{"formula": "Nb3C2P", "sg": "P63/mmc", "xc": "HSE06", "formation enthalpy [eV/atom]": -0.8}
{"formula": "Ta2LuGe2", "sg": "#139", "xc": "HSE06", "remark": "doubtful: it includes the strain energy of another functional's geometry", "formation enthalpy [eV/atom]": -0.6}
{"formula": "Ti2LaNaO6", "sg": "#146", "xc": "rev-vdW-DF2", "formation enthalpy [eV/atom]": -3.3}
{"formula": "NaSrLaBr6", "sg": "P3", "xc": "GAM", "remark": "doubtful: it includes the strain energy of another functional's geometry", "formation enthalpy [eV/atom]": -1.9}
{"formula": "NaLiNb2O4", "sg": "P-3m1", "case": "1 + 1 superlattice", "xc": "r²SCAN", "formation enthalpy [eV/atom]": -2.6}
{"formula": "Mo4GeSi7", "sg": "#25", "xc": "SCAN", "remark": "doubtful: it includes the strain energy of another functional's geometry", "formation enthalpy [eV/atom]": -0.4}
{"formula": "PbSnSi2O8", "sg": "#10", "xc": "PBEsol", "formation enthalpy [eV/atom]": -1.9}
{"formula": "ZrPbF6", "sg": "#225", "xc": "LDA", "formation enthalpy [eV/atom]": -3.4}
{"formula": "Zr3ZnAl2", "sg": "P4/mmm", "xc": "r²SCAN+rVV10+SOC", "formation enthalpy [eV/atom]": -0.4}
{"formula": "Cd2Pt4Y3Ca", "sg": "#5", "xc": "PBEsol", "formation enthalpy [eV/atom]": -0.9}
{"formula": "CuPdCaGe2", "sg": "#119", "xc": "PBEsol", "formation enthalpy [eV/atom]": -0.6}
{"formula": "Pb3As4", "sg": "#215", "xc": "PET-OMAD-S (machine-learned potential)", "formation enthalpy [eV/atom]": 0.2}
{"formula": "CdSc3Ag2", "sg": "P4/mmm", "xc": "PET-MAD-S 1.6 (machine-learned potential)", "formation enthalpy [eV/atom]": -0.3}
{"formula": "Pt5PdSi3", "sg": "Amm2", "xc": "MS-B86bl", "remark": "doubtful: it includes the strain energy of another functional's geometry", "formation enthalpy [eV/atom]": -0.6}
{"formula": "Sn2AsI", "sg": "#166", "xc": "PET-OMAD-S (machine-learned potential)", "formation enthalpy [eV/atom]": -0.3}
{"formula": "Cu7Ge", "sg": "#225", "xc": "HSE06", "formation enthalpy [eV/atom]": 0.0}